DFT results

r²SCAN predicts that orthorhombic In1 N4 Sc2 Y1 (Pmm2, #25) (-1% biaxial strain in the (010) plane) has a calculated E_g (direct) of 1.164 eV.